Computed values

clean (110) surface of molybdenum in comparison with amorphous SiO2 bearing 4.1 OH per square nanometer, initial uptake of HfCl4 after the inhibitor butanal (100 Pa; a full layer wherever it stays), precursor partial pressure 10 Pa; transition-state theory on r2SCAN+rVV10 (no better than guessing on published processes) (remark: this method missed its lab check on sticking probabilities; first steps on ideal surfaces, not a film's selectivity; one patch of a glass that a learned potential made; the limits are for a further step that takes 1 s or no time; the slab has a lower form; this approach missed its lab check on selectivity; uptake on Mo(110) may be too high); lower bound on log10 of the ratio of uptake rates, Mo(110) to SiO2, at 150 °C: -21.0; lower bound on log10 of the ratio of uptake rates, Mo(110) to SiO2, at 250 °C: -20.1; lower bound on log10 of the ratio of uptake rates, Mo(110) to SiO2, at 350 °C: -19.6; upper limit of the common logarithm of the uptake rate on Mo(110) divided by that on SiO2, 150 °C: -8.0; upper limit of the common logarithm of the uptake rate on Mo(110) divided by that on SiO2, 250 °C: -7.2; upper limit of the common logarithm of the uptake rate on Mo(110) divided by that on SiO2, 350 °C: -6.6